Compound, Space group, System, Method, Remark, Result
the reaction CH2CCHC(CH2)O* → CH2C(O)CHCCH* + H* on Sc/Si-terminated ScSi(010) (axes c < a < b), -, -, rev-vdW-DF2, this method missed its lab check, activation barrier from the adsorbed reactant 1.08 eV
"Rh(Mn) Σ11 (113)/[11̄0] symmetric tilt grain boundary, fcc Rh host with Mn at the boundary", -, "replacing Rh at the most compressed boundary site, coverage of one solute atom per 0.84 nm²", r2SCAN, this method missed its lab check, segregation energy from a substitutional site in bulk Rh (negative if bound) -0.01 eV
F-adsorbed freestanding monolayer MoS₂, -, adsorbate density 0.72 nm^-2, rev-vdW-DF2//r2SCAN+rVV10, not checked against measurements, adsorption energy (negative if bound) -1.72 eV; adsorption energy (against half a free F2 molecule) -0.54 eV
structurally rearranged fluorine-bearing amorphous SiO₂ with 0.7 oxygen atoms per square nanometer each replaced by 2 F, -, simulation cell with a 1.45 nm² cross-section parallel to the surface, r2SCAN+rVV10, from a provisional projection; one patch of a glass that a learned potential made, mean F-Si ICOHP (added F bonded to 1 Si) -9.12 eV; mean F-Si bond order ICOBI (added F bonded to 1 Si) 0.68
amorphous Ga2O3, -, "O atom (bonded to 3 Ga; 2.58 Å from the defect) at interstitial H (charge -1; as H on metal; nearest metals Ga at 1.5 Å, Ga at 2.9 Å, Ga at 2.9 Å, Ga at 3.0 Å and Ga at 3.0 Å)", HSE06 on r2SCAN geometries, such values missed their lab check; a learned potential made the glass; usually not the lowest form at this charge; includes a lasting rearrangement of the glass, quadrupole coupling C_Q of ¹⁷O 5.67 MHz
Ta in place of one W atom 1.2 Å below the Si-terminated tetragonal WSi2(112) surface, -, -, r2SCAN+rVV10 on rescaled rev-vdW-DF2 geometries, the same calculation in rev-vdW-DF2 missed its lab check on pure metals, "substitution energy (Ta taken from solid Ta, W returned to solid W) -0.29 eV; segregation energy (from the like site 5.1 Å deep, negative if this site is favored) -0.25 eV"
a single Mo adatom on two layers of pseudomorphic Pd on Ru(0001), -, -, RPBE, not checked against measurements; functionals disagree on its spin; the added element's arrangement is assumed, hopping diffusion barrier in the easiest direction 0.065 eV
pristine W(110), -, "bis(cyclopentadienyl)dimethylhafnium adsorbed on a full inhibitor layer of aniline (bound by aniline → C6H6N* + ½ H2; 2.0 per nm²), less one molecule per cell,, 1.48 nm² periodic slab, gas held at 10 Pa", transition-state theory on optB88-vdW//r2SCAN+rVV10, not checked against measurements; with estimated vibrations, "log10 of the equilibrium fractional coverage by the intact molecule, ignoring reactions (250 °C) -1.0"
AlMe2Cl adsorbed on β-Si3N4(0001) with 6.0 Si-H and 6.0 NH per nm², -, "undissociated, 0.67 molecules/nm²", ωB97M-V//r2SCAN+rVV10, not checked against measurements, adsorption energy (against half a free [AlMe2Cl]2 molecule) -0.53 eV
reactant-side complex of the vapor-phase reaction between MoO₂Br₂ and C₆H₅OH that produces MoO(OC₆H₅)(OH)Br₂, -, "singlet; second reactant: a molecular model of a phenolic hydroxyl; surface modeled: an oxidised carbon mask, or a resist", r2SCAN-D4//ωB97X-D3(BJ), not checked against measurements, enthalpy at 298 K relative to the separated reactants -26.1 kJ/mol
CH₃CH(CH₃)NCH* → CH₃C(CH₃)NCH* + H* on the Si-terminated CoSi₂(111) surface, -, -, RPBE//rev-vdW-DF2, not checked against measurements, reaction energy (each species adsorbed separately) 0.35 eV
wurtzite Al0.67Sc0.33N with La on 8.33% of the cation sites, -, "stress-free, one quasi-random Al28Sc16La4N48 cell, single domain", PBEsol, the same calculation in r2SCAN+rVV10 missed its lab check, "piezoelectric constant d33 25.3 pm/V; piezoelectric constant d31 -9.8 pm/V; piezoelectric constant d15 -5.7 pm/V; piezoelectric constant d33,f of a clamped film (along c) 13.16 pm/V"
"fluorinated monoclinic HfO2(001), with 7.6 bridging F per nm²", -, "recoil ejection of F from the surface, kick along the outward normal to the F atom, which has 2 F-Hf bonds to the surface and is outermost, 1.06 nm² cell at 0 K, one trajectory after a recoil of 8.735 eV", r2SCAN molecular dynamics, the fragment may still share charge with the slab where its flight was stopped, rise of the F (at 55.83 fs) 3.56 Å
Al₄Ca, "I4/mmm, tetragonal", "aluminum atoms randomly occupying calcium lattice sites, defect-to-lattice-site ratio 6.0:100, corresponding to 30% of the calcium positions", LDA on PBEsol geometries, "the lattice partly rebuilt itself on relaxing; a cell changed shape, which a film might not allow", density of states at the Fermi level 0.41 states/(eV atom)
O vacancy with 2 added H atoms near the amorphous SiO₂/amorphous InGaZnO₄ interface, -, 2.2 Å into the a-InGaZnO₄ from interface 1, r2SCAN, one site in one model; a lower structure may be missing; the passivant doesn't stay bonded at the defect; includes a wider rearrangement of the stack; an unsure charge correction; not checked against measurements, binding energy (positive if bound) relative to 2 separate atoms of interstitial H 6.0 Å into the amorphous InGaZnO4 (Fermi level at the VBM of amorphous InGaZnO4) 0.46 eV; binding energy (positive if bound) relative to 2 separate atoms of interstitial H 6.0 Å into the amorphous InGaZnO4 (Fermi level at the CBM of amorphous InGaZnO4) 0.46 eV
amorphous La2O3, -, "reaction La-O + HF → La-F + H-O of one molecule with one La-O bond, at one 2.39 Å bond picked for a low transition state and for a low product, with the attacked La bonded to 6 O, and the leaving O to 3 La at angles of 105° and 106° to the bond, before the molecule comes", r2SCAN+rVV10, a learned potential made the glass, Bader charge of the attacked La 2.10 e; Bader charge of the leaving O -1.36 e